First-principles data

formula	space group	case	theory	remark	result
monoclinic InGaZnO4 (indium gallium zinc oxide)	No. 10	Ga_Zn-O_i associate, Ga and Zn ordered in rows, charge 0, spin 1/2, about C1 symmetry, nucleus: In with 6 O at 2.15 to 2.23 Å, 3.49 Å from the atom with the most spin	PBEsol on HSE06 geometries	this charge is never the stable one	quadrupole coupling eQVzz/h of ¹¹⁵In 142 MHz; net spin on the atom (in its Voronoi cell) 0.000 electrons
bixbyite diindium trioxide	-	Na_In, charge -1, spin 1/2, on the In site with 6 O at a mean 2.18 Å, about C1 symmetry, nucleus: In with 6 O at 2.13 to 2.25 Å, 2.22 Å from the atom with the most spin	HSE06 hybrid DFT	this charge is never the stable one	quadrupole coupling eQVzz/h of ¹¹⁵In 190 MHz; field-gradient asymmetry η 0.77; net spin on the atom (in its Voronoi cell) -0.007 electrons; net s spin on the atom (in its PAW sphere) -0.003 electrons; net p spin on the atom (in its PAW sphere) -0.006 electrons; net d spin on the atom (in its PAW sphere) -0.001 electrons